DFT results

formula & space group & theory & result \\
\hline
Li$_{2}$BaNb$_{2}$O$_{7}$ & C2/m, No. 12 & DFT-HSE06 & calculated direct gap E$_{g}$^dir 3.65 eV; calculated band gap in the presence of spin-orbit coupling 3.26 eV \\
Na$_{2}$Fe(SO$_{4}$)$_{2}$·2H$_{2}$O & P2$_{1}$/c, No. 14 & r2SCAN+U & H–O nearest-neighbor distance 0.98 Å; S–O nearest-neighbor distance 1.46 Å; Fe–O nearest-neighbor distance 2.09 Å; Na–O nearest-neighbor distance 2.33 Å \\